{"formula": "InTaS2", "sg": "P-6m2", "xc": "r²SCAN+rVV10, for the best-conducting or the mean polarisation", "lowest plasmon energy (best-conducting or mean polarization) [eV]": 19.90}